Simulation summary

formula; space group; case; method; remark; result
Cu3(PO4)2; P-1; -; DFT (r2SCAN); without LO-TO splitting; top zone-centre optical mode 1098 cm-1
YAgGe; F-43m; temperature: 600 K; DFT (r2SCAN); -; "frequency at which the normalised accumulated lattice thermal conductivity reaches 50% 32 cm-1; frequency at which the normalised accumulated lattice thermal conductivity reaches 90% 99 cm-1"
CsRb4K3I8; R-3m; -; r2SCAN+rVV10; -; "first moment of the normalized cesium partial phonon density of states 62 cm-1; first moment of the normalized rubidium partial phonon density of states 69 cm-1; first moment of the normalized potassium partial phonon density of states 95 cm-1; first moment of the normalized iodine partial phonon density of states 54 cm-1"
GdAlO3; Imma; -; DFT (r2SCAN); "has imaginary modes; without LO-TO splitting"; top zone-centre optical mode 774 cm-1
GdCuO2; P6_3/mmc; temperature: 600 K; DFT (r2SCAN); -; "third-order anharmonic force in classically sampled thermal configurations as a percent of the harmonic force 28; percentage share of four-phonon interactions in the scattering of heat-conducting phonons 24; percentage contribution of tunneling to thermal conductivity 3"
CdC10N2H8Br2; Cmmm; -; r2SCAN+rVV10; "has imaginary modes; without LO-TO splitting"; top zone-centre optical mode 3204 cm-1
TbB3O6; Pbcn; temperature: 600 K; DFT (r2SCAN); -; "single-grain lattice thermal conductivity κ_l (a axis, 100 nm grain) 1.9 W/(m K); b-axis lattice thermal conductivity of a single 100 nm grain 2.0 W/(m K); intragrain lattice thermal conductivity along c for a grain size of 100 nm 5.6 W/(m K)"
MgHg4Se5; I-4m2; electrons; HSE06 with spin–orbit coupling; -; "S (600 K, doping 1e+18 cm⁻³) -206 uV/K; S (600 K, doping 1e+19 cm⁻³) -87 uV/K"
RbNaTiO3; C2/c; -; DFT (r2SCAN); -; "strongest IR peak position 355 cm-1; intensity of the strongest IR band 1433 km/mol; total intensity of the IR-active modes 3842 km/mol; ω_LO,max 863 cm-1"
TlErSe2; R-3m; holes; r2SCAN with spin–orbit coupling; -; "S (300 K, doping 1e+18 cm⁻³) 338 uV/K; S (300 K, doping 1e+19 cm⁻³) 156 uV/K; S (300 K, doping 1e+20 cm⁻³) 46 uV/K"
ordered GeTe0.2Se0.8; C2/m; electron carriers; HSE06 with spin–orbit coupling; -; "S (900 K, doping 1e+18 cm⁻³) 53 uV/K; S (900 K, doping 1e+19 cm⁻³) -271 uV/K; S (900 K, doping 1e+20 cm⁻³) -270 uV/K; S (900 K, doping 1e+21 cm⁻³) -138 uV/K"
MgGe2O5; C2/c; -; DFT (r2SCAN); has imaginary modes; "optical permittivity ε_opt 3.47; index of refraction 1.86; birefringence magnitude 0.041; below-gap reflectance 0.091; electronic polarizability 9.11 Å³ per formula unit; ω_LO,max 909 cm-1"
SrCaMgP2; Cmc2_1; temperature: 300 K; r2SCAN+rVV10; -; "single-grain lattice thermal conductivity κ_l (a axis, 100 nm grain) 3.1 W/(m K); b-axis lattice thermal conductivity of a single 100 nm grain 1.6 W/(m K); intragrain lattice thermal conductivity along c for a grain size of 100 nm 2.4 W/(m K)"
Na3Ba2B6O12F; P63/m; -; DFT (r2SCAN); -; "one-dimensional rms displacement of Na atoms at 0 K 0.066 Å; one-dimensional rms displacement of Ba atoms at 0 K 0.039 Å; one-dimensional rms displacement of B atoms at 0 K 0.057 Å; one-dimensional rms displacement of O atoms at 0 K 0.064 Å; one-dimensional rms displacement of F atoms at 0 K 0.067 Å"
Cr4GeS8; F-43m; -; hybrid DFT (HSE06); -; "optical permittivity ε_opt 8.17; index of refraction 2.86; birefringence magnitude 0.000; below-gap reflectance 0.232; electronic polarizability 40.4 Å³ per formula unit"
Gd6WO12; R-3; temperature: 300 K; DFT (r2SCAN); -; "phonon thermal conductivity along the a axis 3.7 W/(m K); κ_lat (b axis) 3.7 W/(m K); κ_L along c 4.7 W/(m K)"